crystal & system & method & core-level I 3d5/2 binding energy (from the vacuum level, calibrated to one measured line) [eV] & core-level I 3d5/2 binding-energy shift (relative to I bonded to H in gaseous HI) [eV] \\
\hline
gaseous tin tetraiodide (SnI4) & I atom (bonded to Sn; one of 4 alike), isolated molecule & PBEsol ΔSCF on r2SCAN+rVV10 geometries & 626.36 & -1.20 \\